PF5 (space group No. 194), pressure: 1.5 GPa by HSE06+D3 → crystal density 2.829 g/cc, ⟨dNN⟩ 1.550 Å, min. F–1NN distance 1.532 Å, maximum first-shell bond length around fluorine 1.587 Å
IrTi3 (space group No. 71) by DFT-r2SCAN → crystal density 8.951 g/cc, ⟨dNN⟩ 2.672 Å, lattice parameter a 3.074 Å, unit-cell parameter b 4.440 Å, lattice parameter c 9.131 Å, average Ir-site bond length (8 nearest neighbors) 2.681 Å
TiVSi2C4 (space group Pm) by DFT-r2SCAN → crystal density 3.736 g/cc, ⟨dNN⟩ 1.911 Å, lattice parameter a 4.448 Å, unit-cell parameter b 3.137 Å, lattice parameter c 6.468 Å, lattice parameter β (conventional cell) 90.22 °
GeTe2 (space group No. 136) by DFT-r2SCAN (remark: doubtful) → crystal density 5.907 g/cc
CaY3 (space group Pmm2) by DFT-r2SCAN → crystal density 3.652 g/cc, ⟨dNN⟩ 3.610 Å, lattice parameter a 3.681 Å, unit-cell parameter b 5.848 Å, lattice parameter c 6.479 Å, shortest distance between yttrium and a neighbouring atom 3.593 Å
In2AlGaNAs3 (space group Cm) by DFT-HSE06 → crystal density 5.419 g/cc, ⟨dNN⟩ 2.214 Å, lattice parameter a 7.849 Å, unit-cell parameter b 7.967 Å, lattice parameter c 6.783 Å, lattice parameter β (conventional cell) 125.3 °
ordered CsRb0.5K0.5ClF (space group No. 10) by DFT-r2SCAN → crystal density 3.179 g/cc, ⟨dNN⟩ 3.086 Å, lattice parameter a 7.744 Å, unit-cell parameter b 4.548 Å, lattice parameter c 7.791 Å, lattice parameter β (conventional cell) 108.1 °
BiIn2LiI6 (space group No. 146) by DFT-HSE06 → crystal density 4.285 g/cc, ⟨dNN⟩ 3.149 Å, lattice parameter a 7.975 Å, lattice parameter c 25.48 Å, average Li-site bond length (6 nearest neighbors) 3.085 Å